DFT results

Formula  Space group  Case  observed  Theory  Remark  Result
TiNbGe<sub>2</sub>As<sub>2</sub>  P4mm, tetragonal  -  -  DFT (r2SCAN)  -  density ρ 7.187 g/cm^3; mean NN distance 2.641 angstrom; cell parameter a 3.564 angstrom; unit-cell parameter c 7.928 angstrom; average Ge-site bond length (8 nearest neighbors) 2.636 angstrom
2H-WS2  P63/mmc  +3.6% shear strain between [0001] and [11-20]  -  r²SCAN+D3(BJ)  -  strain energy E<sub>s</sub> 1.218 meV atom⁻¹; shear stress component 0.573 GPa
Ti3Sn  Pm-3m  -  -  SevenNet-l3i5 (machine-learned potential)  -  lowest zone-center optical phonon frequency (negative if imaginary) 99.84 1/cm
CsK3H4  I4/mmm  +0.8% biaxial strain in the (001) plane  -  PET-OMat-S+D3(BJ) (machine-learned potential)  -  strain energy E<sub>s</sub> 0.324 meV atom⁻¹; mean in-plane stress σ<sub>∥</sub> (positive = tensile) 0.257 GPa
SiSeH<sub>2</sub>  Cm, monoclinic  -  -  optB88-vdW  -  lowest zone-center optical phonon frequency (negative if imaginary) 86.26 1/cm
ferroelectric LiTaO<sub>3</sub>  R3c, rhombohedral  (0001) in-plane biaxial strain of +4.5%, no out-of-plane cell relaxation  unstrained LiTaO3 (R3c): smallest direct gap = 4.9 eV (298 K)  DFT (r2SCAN)  -  computed min. direct gap 4.082 eV
Zr<sub>3</sub>C<sub>2</sub>N  I4/mmm, tetragonal  -  -  DFT (r2SCAN)  without LO-TO splitting  top zone-centre optical mode 591 1/cm
Cu<sub>3</sub>Ni intermetallic  R-3m, rhombohedral  -  -  hybrid DFT (HSE06)  -  formation energy 0.11 eV/atom
ScPbIO<sub>6</sub>  P312, trigonal  -  -  DFT-PBEsol  -  V/N 14.6 A^3/atom
Cd2Mg2S3Se  Pmm2  -  -  PET-OMat-S (machine-learned potential)  -  B<sub>0</sub> 52 GPa
BaCd3O4  Cmmm  -  -  DFT (r2SCAN)  -  V/N 17.9 A^3/atom
In3Au6BiSb2  P1  -  -  DFT (r2SCAN)  -  average distance from Bi to its 6 nearest neighbors 2.953 angstrom
Pt<sub>3</sub>Rh intermetallic  Pm-3m, cubic  2 GPa  -  WC  doubtful  Fermi velocity averaged over the Fermi surface 3.159 10⁵ m/s
MgY<sub>2</sub>Cu intermetallic  P4/mmm, tetragonal  -  -  DFT-PBEsol  -  C<sub>13</sub> 44.20 GPa; C<sub>33</sub> 51.50 GPa; C<sub>44</sub> 38.19 GPa; directionally averaged bare plasma frequency 3.660 eV; intraband plasma frequency ω<sub>p</sub> (E ∥ ab) 3.661 eV; c-axis Drude plasma frequency 3.660 eV
Mn<sub>2</sub>FeAl<sub>3</sub> intermetallic  P4/mmm, tetragonal  under +2.25% shear between [001] and [110]  -  DFT-PBEsol  -  DOS near E<sub>F</sub> (about ±0.2 eV) 0.729 states/eV per atom; spin polarization near the Fermi level -44.68 %; largest local spin magnetic moment μ<sub>spin</sub> 2.046 μB; strain energy E<sub>s</sub> 2.721 meV atom⁻¹; shear stress component 3.182 GPa
scandium titanium niobium oxide Sc<sub>2</sub>TiNbO<sub>7</sub>  Cm, monoclinic  -  -  hybrid DFT (HSE06)  doubtful: a missing or small moment may come from starting with too little spin, or none  computed bandgap energy 0.00 eV